DFT results

## WSi2 (tungsten silicide) (I4/mmm, #139), freestanding 1.82 nm (110) film, 8-layer slab at 300 K, current in the [1-10] direction
PBEsol + non-self-consistent spin-orbit coupling on rescaled r2SCAN geometries results
remark: not checked against measurements
ballistic conductance per unit width: 7.96 G₀/nm
Sharvin conductance per unit cross section G_Sh/A: 0.340 ×10¹⁵ S/m²
ballistic conductance per area normalized to the bulk value: 2.57
bulk-normalized conductivity (CRTA, same τ as bulk): 1.07

## Pt (Fm-3m, #225), freestanding 0.9 nm (111) film, 4-layer slab at 300 K, current in the [10-1] direction
PBEsol + non-self-consistent spin-orbit coupling results
remark: not checked against measurements
ballistic conductance per unit width: 19.8 G₀/nm
Sharvin conductance per unit cross section G_Sh/A: 1.70 ×10¹⁵ S/m²
ballistic conductance per area normalized to the bulk value: 0.962
bulk-normalized conductivity (CRTA, same τ as bulk): 0.837